Simulation summary

Calculations on W₄SSe₇ [Cm, No. 8] with SevenNet-l3i5+D3(BJ) (machine-learned potential) yield a formation energy per atom of -0.6 eV per atom. Calculations on In3Al2GaN6 [Cm] with PET-MAD-S 1.6+D3(BJ) (machine-learned potential) yield a formation energy per atom of -0.7 eV per atom. With r2SCAN meta-GGA, we obtain for Li₄MgBi₃ [I4/mmm, No. 139] a formation energy per atom of -0.4 eV per atom. With DFT (PBE), we obtain for BAl₂InSb₂As₂ [Amm2, No. 38] (remark: doubtful: it includes the strain energy of another functional's geometry) a formation energy per atom of 0.0 eV per atom. Calculations on MgSn3O4 [I4mm] with r2SCAN+D3(BJ) yield a formation energy per atom of -1.7 eV per atom. Calculations on TiSi₃O₈ [P3m1, No. 156] with r2SCAN meta-GGA yield a formation energy per atom of -3.0 eV per atom. With rev-vdW-DF2, we obtain for a sheet of Ge₂NBr [Pmn2₁, No. 31] (thickness 1 layer) a formation energy per atom of -0.2 eV per atom. Calculations on Si3GeC2O4 [C2] with DFT-LDA (remark: doubtful: it includes the strain energy of another functional's geometry) yield a formation energy per atom of -1.5 eV per atom. With DFT (PBE), we obtain for ilmenite-type zinc metatitanate (remark: doubtful: it includes the strain energy of another functional's geometry) a formation energy per atom of -2.4 eV per atom. As measured, it has a formation enthalpy of -309.1 kcal/mol, or -2.681 eV/atom (298 K). With revPBE, we obtain for ScAl₂Ru₃ [P-3m1, No. 164] (remark: doubtful: it includes the strain energy of another functional's geometry) a formation energy per atom of -0.6 eV per atom. With PET-MAD-S 1.6+D3(BJ) (machine-learned potential), we obtain for InGaN2 [Cm] a formation energy per atom of -0.4 eV per atom. Calculations on hexagonal germanium dioxide with DFT (PBE) (remark: doubtful: it includes the strain energy of another functional's geometry) yield a formation energy per atom of -1.6 eV per atom. Experiment gives GeO2 (P3221) a formation enthalpy of -132.6 kcal/mol (hexagonal). With DFT-LDA, we obtain for Ta₃W₃Al₂ [R32, No. 155] (remark: doubtful: it includes the strain energy of another functional's geometry) a formation energy per atom of -0.1 eV per atom. Calculations on RbAlHf2S6 [P4/mmm] with DFT-LDA yield a formation energy per atom of -1.4 eV per atom. Calculations on GaAlS₃ [Cc, No. 9] with DFT (PBEsol) yield a formation energy per atom of -0.9 eV per atom. Calculations on a sheet of 3R-MoSSe [R3m] (1 layer) with PBE+D3(BJ) yield a formation energy per atom of -0.7 eV per atom. With DFT (PBEsol), we obtain for ScIn₃O₆ [R3, No. 146] a formation energy per atom of -2.1 eV per atom. Calculations on NiSi [Pmmn] with DFT (PBEsol) yield a formation energy per atom of -0.5 eV per atom. Experiment gives NiSi (Pnma) a formation enthalpy of -20.5 kcal/mol (298 K, listed as formation energy). Calculations on Th₂Co₃Au [P-6m2, No. 187] with PET-OMat-S (machine-learned potential) yield a formation energy per atom of -0.3 eV per atom. With r2SCAN meta-GGA, we obtain for YHO₂ [Pmn2₁, No. 31] (remark: doubtful: it includes the strain energy of another functional's geometry) a formation energy per atom of -2.9 eV per atom. With PBE+D3, we obtain for Sb₂Se₃ (antimony selenide) [Pnma, No. 62] (remark: doubtful: it includes the strain energy of another functional's geometry) a formation energy per atom of -0.2 eV per atom. Measurements on it find a formation enthalpy of -127.7 kJ/mol, or -0.2647 eV/atom (298 K). With DFT (PBEsol), we obtain for ScAl₅In₂N₈ [P2/m, No. 10] a formation energy per atom of -1.0 eV per atom. With DFT (PBE), we obtain for YScAlInN4 [Pmm2] (remark: doubtful: it includes the strain energy of another functional's geometry) a formation energy per atom of -1.0 eV per atom. With DFT (PBEsol), we obtain for In₃GaAl₂P₂As₄ [Pm, No. 6] a formation energy per atom of -0.3 eV per atom. With PET-MAD-S 1.6 (machine-learned potential), we obtain for Ga₄As₃Sb [Pmm2, No. 25] a formation energy per atom of -0.4 eV per atom. Calculations on beta-Ge3N4 [P63/m] with DFT (PBE) (remark: doubtful) yield a formation energy per atom of 0.0 eV per atom. Experimentally, Ge3N4 (phase not stated) has a formation enthalpy of -65.27 kJ/mol, or -0.09664 eV/atom (298 K). Calculations on ZrMo₃Te₈ [Pm, No. 6] with optB88-vdW (remark: doubtful: it includes the strain energy of another functional's geometry) yield a formation energy per atom of -0.3 eV per atom. With PET-OMAD-S (machine-learned potential), we obtain for Cs₃KCl₂I₂ [I4/mmm, No. 139] a formation energy per atom of -1.8 eV per atom. With MACE-MPA-0 (machine-learned potential), we obtain for a sheet of BiSc₃Se₂Te₄ a formation energy per atom of -1.1 eV per atom. With PET-OMat-S (machine-learned potential), we obtain for ZnHgS₂ [Cm, No. 8] a formation energy per atom of -0.5 eV per atom. With DFT (PBE), we obtain for Ga₈P₅N₃ [I-4m2, No. 119] a formation energy per atom of -0.2 eV per atom. Calculations on Ga₂AlAs₃ [P3m1, No. 156] with r2SCAN meta-GGA yield a formation energy per atom of -0.5 eV per atom.